hydrogen-terminated silicon (100) (2×1, one hydrogen per dimer atom) compared to amorphous SiO2 with 4.1 OH groups per square nanometer, initial uptake of tetrakis(ethylmethylamido)hafnium with no inhibitor, 10 Pa precursor partial pressure by transition-state theory on optB88-vdW//r²SCAN+rVV10 (no better than guessing on published processes) (remark: r2SCAN+rVV10 missed its lab check on sticking probabilities; first steps on ideal surfaces, not a film's selectivity; one patch of a glass that a learned potential made; the slab has a lower form; this approach missed its lab check on selectivity; uptake on SiO2 may be too high) → log10(uptake rate on H-terminated Si / uptake rate on SiO2) at 150 °C -4.4, log10(uptake rate on H-terminated Si / uptake rate on SiO2) at 250 °C -5.2, log10(uptake rate on H-terminated Si / uptake rate on SiO2) at 350 °C -5.7